Calculated properties

r²SCAN predicts that K at the Σ7 symmetric tilt GB with (321) boundary plane and [1̄11] rotation axis in fcc Au (substituting for Au 3.7 Å from the boundary plane, one solute atom per 0.95 nm²) (remark: this method missed its lab check) has a segregation energy relative to a substitutional site in bulk Au (negative = favorable segregation) of -0.46 eV.